Simulation summary

formula	space group	functional	remark	Debye temperature (elastic) [K]
GaZnTiZr	I4̄m2	PBEsol	-	355.1
AlGaIn₂P₄	P4̄m2	PBEsol	-	361.7
AgAlSiSe4	I-4	PBEsol	-	240.4
PdV	P4/mmm	HSE06	-	451.3
MgPt3O6	Cmmm	PBEsol	-	400.3
InB₄P₄Sb	Imm2	PET-OMAD-S (machine-learned potential)	-	523.4
SrZnOTe	Cmc21	PBEsol	-	241.5
RuMo	Pmma	PBEsol	-	418.8
HgZn2Se3	Cc	PBEsol	-	217.4
K2MgSiS4	I-42m	PBEsol	-	301.7
SnAlNi	F4̄3m	PBEsol	-	369.5
YCuSe2	C2/m	PBEsol	-	260.8
W₅Ta	Cmmm	r²SCAN	-	358.1
Cu₂Ge₃O₈	C2/m	PBEsol	not the ground state	537.5
Y₂S₂Te	Immm	PBEsol	-	253.7
NaGeNO	Pmmn	HSE06	-	660.6
Ca₂SrS₃	P3̄m1	LDA	-	419.9
MgHg₂PbTe₂S₂	C2	PBEsol	-	122.5
AgRbTe	P6̄m2	LDA	-	184.5
B4P2AsSb	R3m	PBEsol	-	711.9
Zn₃CdMgO₅	R3m	PBEsol	-	351.9
Al₄N₃P	P3m1	PBEsol	-	700.0
Al₂Ga₂InSb₅	I4̄m2	PBEsol	-	248.8
CdK₂GeCl₆	R3	PBEsol	-	181.1
WVNb	P3m1	PBEsol	-	292.2
Zn2Hg2SeS2Te	Pm	Stillinger-Weber (force field)	-	223.6
TaScMg₂O₆	R3	PBEsol	-	592.2
AuCs₄RbP₂	R3̄m	LDA	-	131.0
MgSeO₄	Pmn2₁	PET-OMAD-S (machine-learned potential)	-	458.6
GaMg₃Sr	Cmcm	PET-MAD-S 1.6 (machine-learned potential)	-	210.6
GaRu₂Hf	P4/mmm	PBEsol	-	367.9
In₄LaCa	Imm2	PBEsol	-	218.8